1. GaAl3As3Sb [Amm2], Cd substituting for Al (next to 2 As and 2 Sb), 1 in 12: r²SCAN (remark: doubtful) ΔE_sub 1.27 eV
2. FeCo₂Ga [Fm3̄m], Sb atom occupying a Co lattice site, 1 in 16: r2SCAN+rVV10 ΔE_sub 2.82 eV
3. TiGe, (001) film, about 9 Å thick, with Si for the outermost Ti: r²SCAN work function φ 4.76 eV
4. MgAl₂GeN₄ [I4̄2m]: PET-OMat-S (machine-learned potential) heat of formation -1.01 eV/atom